[band alignment (HSE06, as a correction to r2SCAN)] BiInO3 (Pna21), (100) surface, against: GaAs: HSE06 conduction band offset relative to GaAs = 1.23 eV, Ev(GaAs) − Ev at the HSE06 level = 1.58 eV, lowest carrier injection barrier from GaAs calculated with the HSE06 hybrid functional = 1.23 eV